Task: estimate the scalar-relativistic PBE0 result for a neutral Si atom interacting with a neutral Sn atom in vacuum (most stable electronic state found, E = 0 for the dissociated atoms) (remark: not checked against measurements).
Answer: interaction potential at an internuclear distance of 0.7 Å 472.0 eV, interaction potential at an internuclear distance of 0.8 Å 286.6 eV, interaction potential at an internuclear distance of 0.9 Å 175.4 eV, interaction potential at an internuclear distance of 1 Å 110.2 eV, interaction potential at an internuclear distance of 1.1 Å 71.11 eV and interaction potential at an internuclear distance of 1.2 Å 46.79 eV

Q: What does rev-vdW-DF2 give for a lone W atom adsorbed on H-covered Si(100)-2×1 (two H per dimer, one on each Si atom) (any adsorbate–surface reaction included) (remark: the same calculation in r2SCAN+rVV10 missed its lab check; an atom lies within the surface; it reacts with the surface, and a lower structure may well be missing)?
A: The binding energy relative to the free atom (positive = bound) is 4.53 eV.

Task: estimate the r2SCAN result for a Ga atom (neighbours O at 1.79, 1.82, 1.88 and 1.90 Å; nearest metal In at 2.96 Å; 3.01 Å from the defect) at interstitial H (charge +1; as a hydroxyl; nearest metals In at 2.6 Å, Ga at 2.6 Å, In at 3.0 Å, Ga at 3.0 Å and Zn at 3.5 Å) in reduced-density amorphous InGaZnO₄ (ρ = 5.53 g cm⁻³) (remark: not checked against measurements; a learned potential made the glass; includes a lasting rearrangement of the glass; without the cell's charged background, about 0.2 eV higher per unit of positive charge; with the core hole its sign may differ).
Answer: Ga 1s binding energy shift in the initial-state approximation, relative to the Ga mean in the pristine film -0.09 eV and Ga 1s binding energy shift in the initial-state approximation, relative to the same atom without the defect -0.41 eV

Task: estimate the r2SCAN+rVV10 result for the reaction Al* + 3 F* → Al vacancy + AlF3(g) at a top Al atom (originally bonded to 2 O and 2 F) on amorphous Al₂O₃ (7.2 F nm⁻²) (simulation cell with a 1.11 nm² cross-section parallel to the surface) (remark: not checked against measurements; one patch of a glass that a learned potential made; the surface is metastable, as it has a lower form).
Answer: energy change on desorption of the etch product 3.32 eV